[r2SCANh] half-Heusler IrZrAs: formation enthalpy = -1.16 eV/atom
[r²SCAN] Au9Si2O8(NO3) (space group P1), (11-1) surface: γ_surf = 0.07 J m⁻²
[r²SCAN] Al2Zn (space group P-3m1), (10-10)-oriented surface: γ_surf = 0.89 J m⁻²
[RPBE] Al3Hf2C4 (space group P63/mmc), (0001)-oriented surface: ΔE_H (RPBE) = -0.73 eV, NH2 adsorption energy (RPBE) = -1.14 eV, RPBE adsorption energy of H relative to that of NH2 = 0.41 eV
[r2SCAN+U] Nd8YCr7O24 (space group P-1), (201) surface: γ_surf = 1.44 J m⁻²
[GGA-PBEsol] B20 RuGe (space group P213): formation enthalpy = -0.32 eV/atom
[r2SCAN+rVV10 for the defects, against the other code's G0W0 band edges] SnB2O3F2 (space group P31m): p-type pinning level above the G0W0 valence band edge = 2.23 eV, n-type doping limit below the G0W0 CBM = 2.65 eV
[the study of a defect (r2SCAN+rVV10, against HSE06's band edges)] SrSbSe2F (space group P4/nmm), interstitial Co: defect formation energy E_f (E_F at midgap, most favorable chemical potentials) = 0.18 eV, midgap interstitial formation energy E_form relative to the elemental phase = -0.23 eV
[HSE06+D3] SiSe2 (space group P42/nmc): total magnetic moment per atom = 0.00 Bohr magnetons per atom
[r²SCAN] Fe7Mn6 (space group R3m), (01-12)-oriented surface: γ_surf = 2.22 J m⁻²
[r²SCAN] Y2SiO7C (space group P-1): elastic shear modulus = 65 GPa, E-modulus = 169 GPa
[r²SCAN] HgCu2GeSe2S2 (space group C2): total magnetic moment per atom = 0.00 Bohr magnetons per atom
[r²SCAN] Zr5TiN6 (space group Cmcm): B_0 = 257 GPa
[r2SCAN+D4] Sb4AsTe7 (space group P-3m1): crystallographic density D_x = 6.35 g/cm^3, E_hull (compound itself excluded from the hull) = 48 meV per atom, electronic density of states at the Fermi level N(E_F) = 0.40 per eV per atom
[r2SCANh] AgSbSe (space group Pnma): calculated energy gap = 0.65 eV
[HSE06] BeCu2SiTe4 (space group I-42m): p-type Fermi surface complexity factor calculated with the HSE06 hybrid functional = 0.8, minimum effective mass of holes over all directions at the HSE06 level = 0.29 m_0, maximum effective mass of holes over all directions with the HSE06 hybrid functional = 0.41 m_0, smallest HSE06 direct gap between the top two valence bands near the band edge = 0.12 eV, assured HSE06 complexity factor for holes = 0.8, assured HSE06 hole DOS effective mass = 0.28 m_0